otherwise H-terminated Si(001)-2×1, band of the symmetric Ge-H stretch of GeH3 bonded to Si (one mode per cell) at the reacting site after the step Ge2H6(g) → GeH3* + GeH3* (at the two atoms of one dimer (bare Si and bare Ge)), computational cell 2.4 nm² in area by PBEsol (remark: not checked against measurements; the product may have lower forms; rough, from few k-points) -> infrared intensity per cell, sum of the two in-plane polarizations 62 km/mol
gas-phase dissociative electron attachment e⁻ + Hf(OMe)4(SMe2) → Hf(OMe)4⁻ + Me2S by PBE0-D3(BJ)//ωB97X-D3(BJ) (remark: not checked against measurements) -> minimum energy thermochemically required for the reaction at 0 K 1.11 eV
bilayer WSi2N4 in the parallel AbBcBbA BcCaCcB configuration, under -2% biaxial strain, stacking listed bottom to top, anions in uppercase by rev-vdW-DF2 with spin-orbit coupling (remark: not checked against measurements) -> V_top − V_bottom (mean electrostatic potential at each layer's atoms) 107.7 mV
a-Al2O3 on monolayer MoS2, S atom (bonded to 3 Mo at 2.35 to 2.36 Å; 3.1 Å from the defect's centre; 1.5 Å into the monolayer MoS2 from the other interface) at an S vacancy (charge 0; 1.6 Å into the monolayer MoS2 from the interface) in a stack by r2SCAN ΔSCF on HSE06+D3(BJ) geometries (remark: atoms' shifts narrowly missed their lab check; one small model of the interface) -> S 2p core-level binding energy shift, referenced to the mean line inside monolayer MoS2 without the defect 0.04 eV
2H-molybdenum disulphide [P6_3/mmc], substitutional Sc on the Mo site by DD-RSH-CAM (remark: less sure for a partly filled d or f shell; this method missed its lab check) -> trap depth Ec − Et (1−/2−) 0.50 eV
Ta monomer at an A step (square microfacet) on Rh(111) by PBEsol (remark: the adatom is metastable, as it's lower once it enters or rearranges the surface) -> nearest-neighbor Rh distance at the step foot 2.42 Å, Bader atomic charge at the step foot 1.18 e, absolute value of the Hirshfeld magnetic moment at the step's foot 0.00 μ_B
zinc-blende gallium antimonide [F-43m], Sb-on-Ga antisite defect, spin magnetic moments of 0 and 1 μB in charge states +2 and +1, respectively by r²SCAN (remark: such barriers missed their lab check, and real ones can be far lower) -> electron capture barrier from Marcus theory (initial charge state +2) 0.14 eV, classical hole capture barrier at charge +1 from the configuration coordinate diagram 0.01 eV, Marcus hole-capture barrier, q = +1 0.01 eV
homogeneous gas-phase protolytic reaction between Hf(CH3O)4 and N2H4 producing Hf(NH2NH)(CH3O)3 and CH3OH by PW6B95-D3(BJ)//ωB97X-D3(BJ) (remark: the same calculation in ωB97M-V missed its lab check on transition metals' reaction enthalpies) -> ΔH of reaction at 298 K 43.0 kJ/mol
otherwise clean GaAs(110), strained by +1.5% in its plane, reaction CH3* + H* → CH4(g) (recombinative desorption) at two bonded surface atoms (Ga-CH3 and As-H), 1.39 nm² cell by ωB97M-V//r2SCAN+rVV10 (remark: r2SCAN+rVV10 missed its lab check on barriers; a higher saddle may lie on the way) -> reaction barrier 1.84 eV, reverse barrier from the adsorbed products 2.11 eV
the aqueous cleavage of the Ti-N bond of Ti(OH)3-NHTi(OH)3 (a cluster model of the oxidised surface of a nitride of Ti) by OH⁻, 3 further explicit waters, etchant at 1 mol/L, hydrolysis by ωB97M-V/SMD//B3LYP-D4 (remark: this method missed its lab check; the change with temperature is unreliable; the metal has fewer neighbors than in many solids, so may react far more easily than its film; the metal may hold too few waters; ωB97M-V's barriers on metals are below measured ones; forms with a further bridge, which can be much lower, were left out) -> Gibbs free energy barrier at 80 °C (largest rise from the reactants or any preceding minimum) 16.2 kJ/mol, log10 of the pseudo-first-order Eyring rate constant per bond in s⁻¹ at 80 °C and 1 mol/L etchant 10.5
silicon carbodiimide nitride [Aea2], P at an interstitial site by DD-RSH-CAM -> closest phosphorus–carbon distance, charge state -3 1.86 Å
indium gallium zinc oxide [R3m], substitutional vanadium on the In site, ordered model, q = +1, 1 unpaired electron(s), no phonon–free-carrier scattering, 1×10²⁰ cm⁻³ defects, direction-averaged by PBEsol (partly with r2SCAN force constants) + T-matrix and Boltzmann transport (remark: the same calculation in r2SCAN missed its lab check on dopants that give free carriers; the defect's scattering is probably a little low; leaves out scattering by the defect's spin or reorientation; the change in the bonds probably reaches beyond the atoms calculated; the real, disordered material conducts heat much less well; sensitive to a small gap between the defect's levels) -> κL (300 K, defect IFC perturbation only) 19.0 W/m·K
one F atom replacing one O atom in amorphous Ga-Zn oxide (Ga:Zn atomic ratio 2:1), on a threefold O site with Ga (1.82, 1.95 Å) and Zn (1.98 Å) neighbors in the defect-free host, Fermi energy at the conduction band edge, with respect to ½F2 and ½O2 by HSE06 (remark: a learned potential made the glass; not checked against measurements; one site in one model; includes a lasting rearrangement of the glass) -> defect formation energy, q = -1 0.17 eV
α-gallium nitride, Fe–vacancy defect pair (Fe_{Ga}–V_{N}), most favourable atomic arrangement for each defect charge by DD-r2SCAN (remark: not checked against measurements) -> lowest eigenvalue of the elastic dipole tensor in charge state 0 (positive for lattice expansion) -4.6 eV, intermediate principal elastic dipole component, charge 0 (sign convention: positive = expansive) -1.6 eV, largest eigenvalue of the defect force-dipole tensor at charge 0 (positive when the defect expands the lattice) -1.5 eV
indium zinc oxide (amorphous, 2 In per 1 Zn), O atom (neighbours Zn at 1.94 Å (which has 4 O), Zn at 1.95 Å (4 O), In at 2.01 Å (5 O); 2.44 Å from the defect) at an O vacancy holding two H (charge 0; as two H on metals; the missing O was bonded to 1 In and 2 Zn; nearest metals Zn at 2.0 Å, In at 2.1 Å, Zn at 2.3 Å, In at 3.4 Å and In at 3.4 Å) by r²SCAN (remark: such values missed their lab check; a learned potential made the glass) -> electric quadrupole coupling constant C_Q of the O-17 nucleus 5.34 MHz, η (EFG) 0.52
Ga2O3 in the amorphous state, O atom (bonded to 4 Ga; 3.25 Å from the defect) at an O vacancy holding one H (charge -1; as H on metal; the missing O was bonded to 3 Ga; nearest metals Ga at 2.0 Å, Ga at 2.0 Å, Ga at 2.6 Å, Ga at 2.7 Å and Ga at 3.0 Å) by HSE06 on r2SCAN geometries (remark: such values missed their lab check; a learned potential made the glass; metals trap two of the electrons) -> electric quadrupole coupling constant C_Q of the O-17 nucleus 2.52 MHz
amorphous HfO2 on monolayer WSe2, O atom (bonded to 3 Hf at 1.99 to 2.17 Å; 0.2 Å from the defect's centre; 6.2 Å into the amorphous HfO2 from the interface) at an O vacancy (charge +2; 6.4 Å into the amorphous HfO2 from the interface) in a stack by PBEsol ΔSCF on HSE06+D3(BJ) geometries (remark: atoms' shifts narrowly missed their lab check; one small model of the interface; includes a wider rearrangement of the stack; an unsure alignment; atoms move off their sites; the defect has rebonded away from its first site) -> O 1s chemical shift from the average binding energy in the bulk-like region of the amorphous HfO2 in the absence of the defect 0.63 eV, ΔE_init(O 1s) relative to the mean binding energy inside defect-free a-HfO2 0.57 eV, final-state contribution to the O 1s core-level shift relative to the mean line inside defect-free amorphous HfO2 0.06 eV
amorphous oxide with a metal composition of In:Ga:Zn = 1:2:1, O atom (bonded to 2 Ga and 1 Zn; 3.52 Å from the defect) at interstitial H (charge +1; as a hydroxyl; nearest metals Ga at 2.3 Å, Ga at 2.4 Å, In at 2.8 Å, Ga at 2.9 Å and In at 3.0 Å) by HSE06 on r2SCAN geometries (remark: such values missed their lab check; a learned potential made the glass; includes a lasting rearrangement of the glass) -> electric quadrupole coupling constant C_Q of the O-17 nucleus 5.89 MHz
indium gallium oxide (amorphous, 3 In per 1 Ga), O atom (bonded to 3 In and 1 Ga at 2.05 to 2.24 Å), undefected host, quenched structure no. 5 by LAK on r2SCAN geometries (remark: such values missed their lab check; a learned potential made the glass) -> electric quadrupole coupling constant C_Q of the O-17 nucleus 1.45 MHz
Au_6 cluster on 1L-MoTe2, lowest-energy structure found, unreacted with the surface by HSE06+D3(BJ)//r2SCAN+rVV10 (remark: the same calculation in r2SCAN+rVV10 missed its lab check; the flat form isn't level) -> energy gain per atom on clustering of isolated adatoms (positive if clustering is favourable) 1.10 eV, binding energy per atom relative to free atoms (positive = bound) 2.48 eV, E_frag (4 + 2 atoms, fragments adsorbed) 1.95 eV
indium zinc oxide (amorphous, 1 In per 3 Zn), In atom (bonded to 5 O; 3.80 Å from the defect) at interstitial H (charge -1; as H on metal; nearest metals Zn at 1.7 Å, In at 1.9 Å, Zn at 2.2 Å, In at 2.5 Å and Zn at 2.9 Å) by r²SCAN (remark: not checked against measurements; a learned potential made the glass; usually not the lowest form at this charge; without the cell's charged background, about 0.2 eV higher per unit of positive charge; with the core hole its sign may differ) -> In 1s binding energy shift without final-state effects, relative to the In average in the defect-free film -0.03 eV, initial-state chemical shift of the In 1s XPS binding energy from the same atom's defect-free value -0.13 eV
hydroxylated α-Al2O3(1-102), with 4.1 terminal OH and 4.1 bridging OH per nm², band of the O-H stretch of OH bonded to Al and Hf (the higher in wavenumber of 2 such; one mode per cell) at the reacting site after the step O-H* + HfCl4 → O-HfCl3* + HCl, 1.2 nm² cell by r2SCAN+rVV10 (remark: the product may have lower forms) -> average interatomic distance in the bonds that stretch 0.962 Å, Cartesian force constant of the bonded pair projected onto the bond axis 49.4 eV/Å²
HfSi2 [Cmcm], free-standing 1.18 nm thick (110) film, 20 atomic layers, both faces Si-terminated and cut 0.38 Å above the next Si layer, 300 K, current along [001] by PBEsol on rescaled r2SCAN geometries (remark: not checked against measurements) -> ballistic-limit G/W (chemical potential shift Δμ = -0.2 eV) 4.97 G₀/nm, ballistic-limit G/W (chemical potential shift Δμ = -0.1 eV) 4.08 G₀/nm, ballistic-limit G/W (chemical potential shift Δμ = +0.1 eV) 5.08 G₀/nm, ballistic-limit G/W (chemical potential shift Δμ = +0.2 eV) 4.78 G₀/nm
zinc-blende CdTe [F-43m], Ti on Cd's site, in its lowest form at each charge by HSE06 (remark: not checked against measurements) -> principal value of the isotropic elastic dipole tensor, P, for q = 0 (positive = expansive) -0.3 eV
ruthenium monosilicide [Pm-3m], pure shear stress on the (110) plane in the [001] direction by r²SCAN (remark: not checked against measurements; in r2SCAN an instability sets in before the peak) -> shear strain (engineering) at peak stress 28 %
purple plague [Fm-3m], Ag diffusing by the vacancy mechanism, substitutional on the Al site, paired with V_Al by r²SCAN (remark: not checked against measurements) -> solute–vacancy binding energy (positive = attractive) 0.09 eV
baddeleyite-type hafnia, S–S defect pair (S_{O}–S_{O}), charge +1, spin 1/2, on the O site with 3 Hf at a mean 2.08 Å and the O site with 3 Hf at a mean 2.08 Å, about C1 symmetry, nucleus: O with 4 Hf at 2.17 to 2.24 Å, 2.78 Å from the atom with the most spin by r2SCAN on HSE06 geometries (remark: this charge is never the stable one) -> integrated spin magnetization in the atom's Voronoi volume 0.037 electrons
titanium disilicide [Fddd], one added atom of phosphorus, on the Si sublattice, displacing the host Si, axes ordered a < b < c by RPBE (remark: not checked against measurements; a lower pair with a displaced host atom isn't counted; a host atom left its site as it relaxed; probably only metastable against splitting into two defects) -> formation energy above that of the most favorable P site, at the Ti-rich extreme where the formation energy of a native defect falls to zero 3.27 eV, formation energy above that of the most favorable P site, at the Si-rich extreme where the formation energy of a native defect falls to zero 1.59 eV, formation energy relative to the most stable P site, at the midpoint of the chemical potential range 2.43 eV
Hf0.5Zr0.5O2:(Ga,P) in the polar Pca2₁ phase, on 3.12% and 3.12% of cation sites respectively, 0 GPa, one Hf15Zr15GaPO64 quasirandom supercell, spatially uniform +P to −P switching, tetragonal pathway by r2SCAN+rVV10 (remark: the tetragonal structure is distorted) -> mean displacement of the anion sublattice relative to the cation sublattice 0.481 Å, path-averaged effective charge of an anion -1.94 e
antipolar orthorhombic Pbca HfO2 with cation fractions of 6.25% lanthanum and 6.25% vanadium, zero stress, one Hf28La2V2O64 special quasirandom structure (SQS) by LDA (remark: not checked against measurements) -> smallest of the three pseudocubic lattice parameters 4.973 Å, bpc (apc ≤ bpc ≤ cpc) 5.024 Å, longest edge of the pseudocubic cell 5.180 Å
reaction Hf(CH3O)(MeCp)2(CH3)(NH3)* → Hf(CH3O)(MeCp)2(NH3)* + CH3* on Hf/N-terminated HfN(100) by harmonic transition-state theory on RPBE//rev-vdW-DF2 -> log10 k_fwd (s⁻¹) at 200 °C -0.9, log10 k_fwd (s⁻¹) at 300 °C 1.5, log10 k_fwd (s⁻¹) at 400 °C 3.2, common logarithm of the rate constant of the back reaction in s⁻¹ per site, at 300 °C and unit coverages -1.5
MoO2Br2 adsorbed on Si-terminated tetragonal MoSi2(112) precovered with 4.0 N(CH3)2 per nm², 1.24 nm² cell by rev-vdW-DF2 (remark: the surface itself rearranges) -> maximum Mo–O bond distance in the adsorbate 2.19 Å